At the DFT (PBE) level, α-Zr (101̄1) (4.9 Å thick layer) (remark: doubtful: the cells may differ in a second way, such as a distortion that only some of them made, so their differences needn't come from the stated change) shows a DOS near EF (about ±0.2 eV) of 1.339 states/eV per atom. At the DFT (PBE) level, FeNiSe₂ (112̄0) [P3̄m1] (5.4 Å thick layer) (remark: doubtful) shows a DOS near EF (about ±0.2 eV) of 1.166 states/eV per atom. At the DFT (PBE) level, face-centered cubic Rh (111) (11.1 Å thick layer) shows a DOS near EF (about ±0.2 eV) of 1.648 states/eV per atom. At the DFT (PBE) level, the (100) surface of Lu2Al2GeSi [Imm2] (5.9 Å film) (remark: doubtful: the cell's symmetry or starting geometry may have kept it from a lower structure) shows a DOS near EF (about ±0.2 eV) of 0.675 states/eV per atom. According to DFT (PBE), Na (001) [Pm3̄n] (4.1 Å thick layer) has a DOS near EF (about ±0.2 eV) of 0.985 states/eV per atom. At the BLYP level, Ru₃Ga (0001) [P6₃/mmc] (8.7 Å thick layer) shows a DOS near EF (about ±0.2 eV) of 1.412 states/eV per atom, a spin polarization near EF of 2.58 % and a largest atomic spin magnetic moment of 0.213 Bohr magnetons. According to DFT (PBE), Ir₂GaPb (112̄0) [P6̄m2] (5.9 Å thick layer) has a DOS near EF (about ±0.2 eV) of 1.068 states/eV per atom. According to DFT-LDA, a (001) film of Al2Cu (about 13 Å thick ({111} on the underlying cubic axes)) has a DOS near EF (about ±0.2 eV) of 0.367 states/eV per atom. According to DFT (PBEsol), TaNbAl6 [C2/m] has a DOS near EF (about ±0.2 eV) of 0.140 states/eV per atom, an arithmetic mean of the Voigt and Reuss shear moduli of 110.2 GPa and an E_VRH of 260.6 GPa. According to r2SCAN meta-GGA, W₂GeSi₃ (110) [P4mm] (9.2 Å thick layer) (remark: doubtful) has a DOS near EF (about ±0.2 eV) of 0.453 states/eV per atom. At the WC+SOC level, fcc La [Fm-3m] shows a DOS near EF (about ±0.2 eV) of 1.941 states/eV per atom and an average band velocity magnitude at EF of 3.907 10⁵ m/s. According to DFT (PBEsol), a two-dimensional (2D) nanosheet of FeSe [P4/nmm] (1 monolayer) (remark: doubtful) has a DOS near EF (about ±0.2 eV) of 0.721 states/eV per atom.